DFT results

HSE06 on r²SCAN geometries gives an O atom (bonded to 2 In and 1 Ga at 1.82 to 2.16 Å) in a-In-Ga-O (cation ratio In:Ga = 1:1) (quenched sample no. 4, free of defects) (remark: such values missed their lab check; a learned potential made the glass) a ¹⁷O QCC (C_Q) of 5.75 MHz.
DFT-r2SCAN gives an O atom (bonded to 1 In and 3 Zn at 1.96 to 2.20 Å) in non-crystalline InGaZnO4 formed by cooling at 3 kelvin per picosecond (quenched sample no. 7, free of defects) (remark: such values missed their lab check; a learned potential made the glass) a ¹⁷O QCC (C_Q) of -2.04 MHz and a quadrupole asymmetry parameter η of 0.25.
LAK on r²SCAN geometries gives an O atom (bonded to 3 In and 1 Zn; to 2 In and 1 Zn without the defect; 3.92 Å from the defect) at interstitial H (charge -1; as a hydroxyl; nearest metals Zn at 2.4 Å, In at 2.6 Å, In at 2.7 Å, In at 2.7 Å and In at 2.8 Å) in amorphous In-Ga-Zn-O (In:Ga:Zn = 5:1:3) (remark: such values missed their lab check; a learned potential made the glass; it may ionize in a larger cell; metals trap two of the electrons, and in HSE06 such forms are almost never as stable as charge +1; the sign means little, as η is near 1) a ¹⁷O QCC (C_Q) of 1.81 MHz.
DFT-r2SCAN predicts that an O atom (neighbours In at 2.05 Å (which has 5 O), In at 2.15 Å (5 O), Zn at 2.20 Å (4 O), In at 2.23 Å (6 O); 2.61 Å from the defect) at interstitial H (charge -1; as H on metal; nearest metals Zn at 1.7 Å, In at 1.9 Å, In at 2.6 Å, Zn at 2.7 Å and In at 3.0 Å) in amorphous In-Ga-Zn-O (In:Ga:Zn = 2:1:1) (remark: such values missed their lab check; a learned potential made the glass; usually not the lowest form at this charge) has a ¹⁷O QCC (C_Q) of 3.34 MHz and a quadrupole asymmetry parameter η of 0.71.
LAK on r²SCAN geometries gives an O atom (bonded to 3 In; 3.02 Å from the defect) at an O vacancy holding one H (charge +1; as H on metal; the missing O was bonded to 3 In and 1 Zn; nearest metals Zn at 1.9 Å, In at 2.1 Å, In at 2.2 Å, In at 2.4 Å and In at 3.6 Å) in amorphous In-Ga-Zn-O (In:Ga:Zn = 4:1:1) (remark: such values missed their lab check; a learned potential made the glass) a ¹⁷O QCC (C_Q) of 1.85 MHz.
HSE06 on r²SCAN geometries gives an O atom (bonded to 2 In and 2 Ga at 1.96 to 2.34 Å) in amorphous In-Ga-Zn oxide (In:Ga:Zn = 2:1:2) (defect-free, quenched sample 4) (remark: such values missed their lab check; a learned potential made the glass) a ¹⁷O QCC (C_Q) of 2.44 MHz.
DFT-r2SCAN predicts that an O atom (bonded to 2 In and 1 Ga at 1.88 to 2.19 Å) in amorphous In-Ga-Zn-O (In:Ga:Zn = 3:1:1) (quenched sample no. 3, free of defects) (remark: such values missed their lab check; a learned potential made the glass; the sign means little, as η is near 1) has a ¹⁷O QCC (C_Q) of -3.15 MHz and a quadrupole asymmetry parameter η of 0.91.
HSE06 on r²SCAN geometries gives an O atom (bonded to 2 Ga and 1 Zn at 1.83 to 1.98 Å) in amorphous In-Ga-Zn oxide (In:Ga:Zn = 1:3:2) (defect-free, quenched sample 2) (remark: such values missed their lab check; a learned potential made the glass) a ¹⁷O QCC (C_Q) of 4.09 MHz.
HSE06 on r²SCAN geometries gives an O atom (neighbours Ga at 1.92 Å (which has 4 O), Zn at 1.94 Å (4 O), Zn at 1.99 Å (4 O), Zn at 2.06 Å (4 O); 2.96 Å from the defect) at interstitial H (charge -1; as H on metal; nearest metals Zn at 1.7 Å, In at 2.0 Å, Zn at 2.4 Å, Zn at 3.1 Å and Ga at 3.3 Å) in amorphous In-Ga-Zn-O (In:Ga:Zn = 1:1:4) (remark: such values missed their lab check; a learned potential made the glass; usually not the lowest form at this charge) a ¹⁷O QCC (C_Q) of 0.96 MHz and a quadrupole asymmetry parameter η of 0.81.
DFT-r2SCAN predicts that an O atom (bonded to 1 In, 2 Ga and 1 Zn at 1.85 to 2.37 Å) in amorphous In-Ga-Zn-O (In:Ga:Zn = 2:2:1) (quenched sample no. 7, free of defects) (remark: such values missed their lab check; a learned potential made the glass; the sign means little, as η is near 1) has a ¹⁷O QCC (C_Q) of 3.46 MHz and a quadrupole asymmetry parameter η of 0.95.
DFT-r2SCAN predicts that an O atom (bonded to 2 In and 2 Zn; 3.80 Å from the defect) at an O vacancy (charge +2; the missing O was bonded to 2 In, 1 Ga and 1 Zn; nearest metals Ga at 1.7 Å, Zn at 2.1 Å, In at 2.4 Å, In at 2.5 Å and In at 3.5 Å) in amorphous In-Ga-Zn-O (In:Ga:Zn = 2:3:1) (remark: such values missed their lab check; a learned potential made the glass; includes a lasting rearrangement of the glass) has a ¹⁷O QCC (C_Q) of -1.80 MHz and a quadrupole asymmetry parameter η of 0.41.
r²SCAN with semicore states predicts that an O atom (bonded to 1 Ga and 3 Zn at 1.87 to 2.00 Å) in amorphous In-Ga-Zn-O (In:Ga:Zn = 1:3:6) (quenched sample no. 3, free of defects) (remark: such values missed their lab check; a learned potential made the glass) has a ¹⁷O QCC (C_Q) of 1.40 MHz.
DFT-r2SCAN gives an O atom (bonded to 3 Ga; 3.09 Å from the defect) (the higher in coupling of 2 such) at an O vacancy (charge +2; the missing O was bonded to 3 Ga; nearest metals Ga at 2.6 Å, Ga at 2.8 Å, Ga at 2.8 Å, Ga at 3.0 Å and Ga at 3.2 Å) in a-Ga2O3 (remark: such values missed their lab check; a learned potential made the glass) a ¹⁷O QCC (C_Q) of 7.19 MHz and a quadrupole asymmetry parameter η of 0.51.
DFT-r2SCAN predicts that an O atom (neighbours Zn at 1.87 Å (which has 3 O), Zn at 2.00 Å (5 O), Zn at 2.01 Å (4 O), In at 2.26 Å (6 O); 3.16 Å from the defect) at an O vacancy (charge 0; the missing O was bonded to 1 In and 3 Zn; nearest metals Zn at 1.7 Å, Zn at 1.8 Å, In at 2.0 Å, Zn at 2.4 Å and In at 3.3 Å) in a-In-Zn-O (cation ratio In:Zn = 1:3) (remark: such values missed their lab check; a learned potential made the glass) has a ¹⁷O QCC (C_Q) of -2.70 MHz and a quadrupole asymmetry parameter η of 0.39.
LAK on r²SCAN geometries predicts that an O atom (bonded to 4 In; 3.06 Å from the defect) (the lower in coupling of 2 such) at an O vacancy holding two H (charge 0; as two H on metals; the missing O was bonded to 4 In; nearest metals In at 2.1 Å, In at 2.4 Å, In at 2.7 Å, In at 2.8 Å and In at 3.5 Å) in amorphous In2O3 (remark: such values missed their lab check; a learned potential made the glass; includes a lasting rearrangement of the glass; the sign means little, as η is near 1) has a ¹⁷O QCC (C_Q) of 1.39 MHz.
HSE06 on r²SCAN geometries predicts that an O atom (bonded to 3 Ga; 3.68 Å from the defect) at interstitial H (charge +1; as a hydroxyl; nearest metals Ga at 2.4 Å, Ga at 2.5 Å, In at 2.6 Å, In at 2.9 Å and In at 3.1 Å) in a-In-Ga-O (cation ratio In:Ga = 1:2) (remark: such values missed their lab check; a learned potential made the glass) has a ¹⁷O QCC (C_Q) of 5.57 MHz.
DFT-r2SCAN predicts that an O atom (bonded to 4 In and 1 Zn; to 3 In and 1 Zn without the defect; 2.88 Å from the defect) at an O vacancy holding one H (charge +1; as H on metal; the missing O was bonded to 3 In and 1 Zn; nearest metals Zn at 2.2 Å, In at 2.2 Å, In at 2.3 Å, In at 2.3 Å and Zn at 3.4 Å) in amorphous In-Zn oxide (In:Zn = 2:1) (remark: such values missed their lab check; a learned potential made the glass) has a ¹⁷O QCC (C_Q) of -2.03 MHz and a quadrupole asymmetry parameter η of 0.43.
HSE06 on r²SCAN geometries predicts that an O atom (bonded to 3 In and 1 Zn; 3.17 Å from the defect) at an O vacancy holding one H (charge +1; as H on metal; the missing O was bonded to 4 In; nearest metals In at 2.0 Å, In at 2.2 Å, In at 2.8 Å, In at 3.0 Å and In at 3.6 Å) in a-In-Zn-O (cation ratio In:Zn = 5:1) (remark: such values missed their lab check; a learned potential made the glass; the sign means little, as η is near 1) has a ¹⁷O QCC (C_Q) of 4.18 MHz.
r²SCAN with semicore states predicts that an O atom (bonded to 3 In and 1 Ga at 1.84 to 2.39 Å) in amorphous In-Ga-Zn oxide (In:Ga:Zn = 4:2:3) (defect-free, quenched sample 1) (remark: such values missed their lab check; a learned potential made the glass) has a ¹⁷O QCC (C_Q) of -2.67 MHz.
LAK on r²SCAN geometries gives an O atom (bonded to 3 Ga at 1.83 to 1.99 Å) in amorphous In-Ga oxide (In:Ga = 1:5) (defect-free, quenched sample 2) (remark: such values missed their lab check; a learned potential made the glass) a ¹⁷O QCC (C_Q) of 4.12 MHz.
LAK on r²SCAN geometries predicts that an O atom (bonded to 2 In and 2 Ga; 3.44 Å from the defect) at an O vacancy holding one H (charge -1; as H on metal; the missing O was bonded to 2 In and 1 Ga; nearest metals In at 1.4 Å, In at 1.9 Å, Ga at 2.2 Å, In at 3.4 Å and In at 3.4 Å) in amorphous In-Ga oxide (In:Ga = 2:1) (remark: such values missed their lab check; a learned potential made the glass; metals trap two of the electrons, and in HSE06 such forms are almost never as stable as charge +1) has a ¹⁷O QCC (C_Q) of 1.49 MHz.
HSE06 on r²SCAN geometries predicts that an O atom (bonded to 1 Ga and 3 Zn; 3.55 Å from the defect) at an O vacancy (charge 0; the missing O was bonded to 1 Ga and 3 Zn; nearest metals Zn at 1.5 Å, Ga at 1.7 Å, Zn at 1.8 Å, Zn at 2.5 Å and Ga at 3.3 Å) in a-Ga-Zn-O (cation ratio Ga:Zn = 1:1) (remark: such values missed their lab check; a learned potential made the glass; the sign means little, as η is near 1) has a ¹⁷O QCC (C_Q) of -1.84 MHz.
LAK on r²SCAN geometries gives an O atom (of a hydroxyl; neighbours Zn at 2.08 Å (which has 4 O), Zn at 2.08 Å (4 O), Zn at 2.23 Å (4 O); H at 0.971 Å; 0.97 Å from the defect) at interstitial H (charge +1; as a hydroxyl; nearest metals Zn at 2.5 Å, Zn at 2.6 Å, Zn at 2.6 Å, Zn at 2.7 Å and Zn at 2.7 Å) in a-In-Zn-O (cation ratio In:Zn = 1:1) (remark: such values missed their lab check; a learned potential made the glass; the structure isn't a minimum in HSE06; includes a lasting rearrangement of the glass) a ¹⁷O QCC (C_Q) of -5.90 MHz and a quadrupole asymmetry parameter η of 0.35.
DFT-r2SCAN gives an O atom (bonded to 4 Zn; 3.30 Å from the defect) at an O vacancy holding one H (charge -1; as H on metal; the missing O was bonded to 1 In, 1 Ga and 1 Zn; nearest metals Ga at 1.8 Å, Zn at 2.1 Å, In at 2.7 Å, In at 3.0 Å and Zn at 3.0 Å) in amorphous In-Ga-Zn oxide (In:Ga:Zn = 5:1:6) (remark: such values missed their lab check; a learned potential made the glass; it may ionize in a larger cell; metals trap two of the electrons, and in HSE06 such forms are almost never as stable as charge +1; includes a lasting rearrangement of the glass) a ¹⁷O QCC (C_Q) of 2.12 MHz and a quadrupole asymmetry parameter η of 0.87.